Computed values

cubic PtAl [#198], freestanding [100]-oriented nanowire, 0.87 nm in diameter,, modeled as a periodic Al$_{10}$Pt$_{10}$ cell of 20 atoms by RPBE on rescaled r2SCAN geometries (remark: this method missed its lab check on elements' work functions) -> work function 4.53 eV
clean copper (111) surface, reaction [CH3S]* + Hf(NMe2)4 → NMe2* + [CH3S]Hf(NMe2)3 (Hf(NMe2)4 = tetrakis(dimethylamido)hafnium) at a full inhibitor layer of methanethiol (bound by MeSH → CH3S* + ½ H2; 6.1 per nm²), 1.48 nm² supercell by rev-vdW-DF2//r2SCAN+rVV10 (remark: not checked against measurements) -> reaction energy (from the separated reactants to the adsorbed products) 1.44 eV
amorphous phase of In-Ga-Zn-O with 2:1:1 cation stoichiometry, O atom (bonded to 3 In and 1 Ga; 3.21 Å from the defect) at interstitial H (charge +1; as a hydroxyl; nearest metals Zn at 2.3 Å, In at 2.6 Å, In at 2.7 Å, In at 2.9 Å and In at 2.9 Å) by HSE06 on r2SCAN geometries (remark: such values missed their lab check; a learned potential made the glass) -> quadrupole coupling C_Q of ¹⁷O -3.56 MHz
a-HfO$_{2}$ with a surface OH coverage of 6.7 per nm², reaction O-H* + Ru(EtCp)2 → O-Ru(EtCp)* + EtCpH (Ru(EtCp)2 = bis(ethylcyclopentadienyl)ruthenium) at a full inhibitor layer of acetylacetone (enol) (bound by Hacac + OH* → C5H7O2* + H2O; 3.3 per nm²), less one molecule per cell,, 1.19 nm² supercell by r2SCAN+rVV10 (remark: not checked against measurements; one patch of a glass that a learned potential made) -> reaction energy (from the separated reactants to the adsorbed products) 1.64 eV
bare wz-ZnO(10$\bar{1}$0) surface, reaction MoO2Cl2 → MoO2Cl* + Cl* (dissociative adsorption), 1.34 nm² surface cell by r2SCAN+rVV10 -> length of the new Mo-O bond in the product 1.96 Å, length of the new Cl-Zn bond in the product 2.33 Å
gas-phase dissociative electron attachment e⁻ + SiH3CH2SiH2Me → SiH3CHSiH2CH3 + H⁻, parent molecule: 1,3-disilabutane by CCSD(T)//ωB97X-D3(BJ) (remark: not checked against measurements) -> thermochemical threshold energy at 0 K 3.47 eV
orthorhombic antipolar Hf$_{0.5}$Zr$_{0.5}$O$_{2}$ (space group No. 61, Pbca) containing gadolinium on 6.25% of its cation sites and charge-balancing oxygen vacancies on 1.56% of its O sites, polar-phase (111) in-plane lattice, ε$_{∥}$ = +3%, this phase in its lowest-energy epitaxial orientation, single quasirandom Hf$_{15}$Zr$_{15}$Gd$_{2}$O$_{63}$ supercell by r2SCAN+rVV10 -> mean Bader charge of Gd 2.22 e, mean Bader charge of Hf 2.73 e, mean Bader charge of Zr 2.68 e, mean Bader charge of O -1.36 e
first intermediate in the aqueous cleavage of the Si-N bond of Si(NHSiH3)(NH2)2-NHSiH3 (a cluster model of silicon nitride) by acid hydrolysis with H3O⁺, 3 further explicit waters, etchant at 1 mol/L, associative path; at this point: adduct by B3LYP-D4/C-PCM -> Si-N distance (bond to the leaving group) 1.729 Å, Si-O distance (new bond) 1.907 Å, angle between the new bond and the bond to the leaving group 89 degrees
antipolar orthorhombic (Pbca) HfO2 with Y on 6.25% of the cation sites and compensating vacancies on 1.56% of the O sites, with the dopants filling adjacent cation planes in turn, normal to the polar phase's b axis, stress-free, Hf30Y2O63 cell by PBEsol (remark: not checked against measurements) -> computed band gap (counting any defect levels) 3.67 eV
vacant O site with NH introduced, near the interface of amorphous Al$_{2}$O$_{3}$ on amorphous InGa$_{3}$Zn$_{2}$O$_{8}$, 0.3 Å into the a-InGa$_{3}$Zn$_{2}$O$_{8}$ from interface 1 by HISS (remark: one site in one model; includes a wider rearrangement of the stack; a lower structure may be missing; not checked against measurements) -> binding energy (positive if bound) relative to a free NH radical (Fermi level at mid-gap of amorphous InGa3Zn2O8) 1.12 eV
AbA AbA-stacked MoS$_{2}$ bilayer at 0° twist, vertical pressure P$_{z}$ = 2 GPa, site labels in bottom-up order, uppercase anions by optB86b-vdW (remark: not checked against measurements; sensitive to the choice of valence shells) -> energy (enthalpy) relative to AbA BcB stacking 132.26 meV per unit cell, interlayer spacing between the facing atomic planes 3.416 Å
gaseous CuC5ClF6N2, the monomer of Cu3(C5ClF6N2)3 (C5ClF6N2 has SMILES FC(F)(F)c1n[n-]c(C(F)(F)F)c1Cl), from the crystal with space group P-1, 2 formula units per primitive cell, an ordered model of a disordered crystal by rev-vdW-DF2 -> dipole moment 6.82 D